First-principles data

formula & symmetry & theory & remark & electron band mass [mₑ] \\
\hline
Pb3Hg3Se2Te4 & P3m1 & PBE+D3(BJ) & doubtful: the gap is so narrow that the bands may be inverted & 0.06 \\